| crystal | space group | case | functional | remark | result |
|---|---|---|---|---|---|
| trigonal KAgReCl6 | P312 | - | r2SCANh | doubtful | calculated band gap 2.48 eV |
| orthorhombic SrMg2Ag | Cmcm | - | DFT-PBEsol | - | calculated band gap 0.00 eV |
| tetragonal LaAgOSe | P4/nmm | neutral vacant La site, vs. pure elements, 32 atoms/cell | DFT (LDA) | doubtful: it includes the strain energy of another functional's geometry | defect formation energy 9.62 eV |
| cubic PbF3 | Fm-3m | - | PET-MAD-S 1.6 (machine-learned potential) | - | volume 23.1 Å³ per atom |
| (100)-oriented tetragonal ScNiC2 surface | P4/nmm | t_film = 5.0 Å | DFT-HSE06 | - | work function 3.68 eV |
| (100)-oriented tetragonal ScAgAs2 surface | P4/nmm | t_film = 9.6 Å | DFT-PBEsol | - | density of states within about 0.2 eV of the Fermi level 0.297 states/eV per atom |
| tetragonal SrIr2Ge2 | I4/mmm | substitutional Pt on the Ir site, substitution level 1/10 | DFT-r2SCAN | - | density of states within about 0.4 eV of the Fermi level 0.272 states/eV per atom |
| monoclinic Mn2VPO7 | Cm | neutral Li in an interstitial position, simulation box of 33 atoms | DFT-r2SCAN | - | net spin moment of the cell 31 μB; largest spin moment on one atom 4.249 μB |